We ran PBEsol+DMFT on MgFe2O3 (space group Immm) and found that its largest lasting magnetic moment of any d shell in the paramagnetic regime is 3.845 Bohr magnetons and its largest instantaneous d-shell moment m$_{inst}$ is 3.865 Bohr magnetons. We ran PBEsol on Nb3Si2 (space group P4/mbm) (-2% biaxial strain in the (110) plane) and found that its theoretical bandgap is 0.00 eV.